First-principles data

β-Si3N4 (space group P63/m), B on Si's site next to a vacancy of N, charge 0, on the N site with 3 Si at 1.73 Å by r2SCAN meta-GGA (remark: such values missed their lab check) -> nitrogen 1s initial-state chemical shift in binding energy, referenced to the perfect lattice and averaged over the 2 atoms in the lower-valued of 2 distinct sets lying 1.9 Å from the centre of the defect 0.15 eV, initial-state chemical shift of the nitrogen 1s binding energy, referenced to the perfect lattice, for the atom with the higher value of 2 distinct kinds lying 1.9 Å from the centre of the defect 0.31 eV, initial-state ΔBE(N 1s) vs. defect-free crystal (single atom at r = 2.8 Å from defect center) 0.13 eV, initial-state N 1s BE shift vs. the perfect crystal (avg. of 2 atoms, 3.0 Å from defect center) 0.13 eV, initial-state N 1s BE shift vs. the perfect crystal (avg. of 2 atoms, 3.1 Å from defect center) 0.05 eV, initial-state N 1s BE shift vs. the perfect crystal (avg. of 2 atoms, 3.7 Å from defect center) -0.04 eV